DFT results

Calculations on HfGe2SiO8 (Cmmm) (+3.6% strain applied along the [010] axis) with GGA-PBE yield a hole conductivity effective mass (directional harmonic mean) of 1.956 m0. With GGA-PBE, we obtain for Ba3ZrHf2O9 (Cmmm) (remark: doubtful) a hole conductivity effective mass (directional harmonic mean) of 1.206 m0. Calculations on anatase-type tin dioxide (I41/amd) (ε_biax = +2.4% in the (001) plane, all other strains zero) with r²SCAN yield a hole conductivity effective mass (directional harmonic mean) of 2.978 m0, a strain energy per atom of 17.85 meV atom⁻¹ and a mean in-plane stress σ∥ (positive = tensile) of 8.135 GPa. Calculations on a two-dimensional (2D) nanosheet of arsenic telluride with GGA-PBEsol yield a hole conductivity effective mass (directional harmonic mean) of 0.313 m0. Calculations on Si3GeO8 (C2) with GGA-PBEsol yield a hole conductivity effective mass (directional harmonic mean) of 2.381 m0. With r²SCAN, we obtain for zinc germanium nitride (R-3m) (+1% isotropic strain within the (10-10) plane) (remark: doubtful) a hole conductivity effective mass (directional harmonic mean) of 0.619 m0. Calculations on Li2NbVF6 (R3) (+3.38% shear strain between [0001] and [11-20]) with r²SCAN (remark: doubtful) yield a hole conductivity effective mass (directional harmonic mean) of 3.176 m0. With r²SCAN, we obtain for MgZnSi2As4 (I-4) (-3.6% strain applied along the [110] axis) a hole conductivity effective mass (directional harmonic mean) of 0.250 m0, a strain energy per atom of 9.501 meV atom⁻¹ and an applied uniaxial stress (σ > 0 for tension) of -3.817 GPa. With r²SCAN+D4, we obtain for InGaS2 (R3m) (+1% isotropic strain within the (0001) plane) a hole conductivity effective mass (directional harmonic mean) of 0.342 m0. Calculations on GaAlSb2 (Cm) (+1.2% strain applied along the [100] axis) with GGA-PBEsol yield a hole conductivity effective mass (directional harmonic mean) of 0.096 m0, a strain energy per atom of 1.102 meV atom⁻¹ and an applied uniaxial stress (σ > 0 for tension) of 1.058 GPa. With GGA-PBE, we obtain for 21R-silicon carbide (R3m) (-0.8% isotropic strain within the (0001) plane) a hole conductivity effective mass (directional harmonic mean) of 0.713 m0, a strain energy per atom of 2.517 meV atom⁻¹ and a mean in-plane stress σ∥ (positive = tensile) of -4.790 GPa. In experiments on unstrained SiC (phase not stated), the hole mass is 1 m_e (mean value). With mBJ, we obtain for Cd4Mg3ZnTe8 (I-4m2) a hole conductivity effective mass (directional harmonic mean) of 0.387 m0.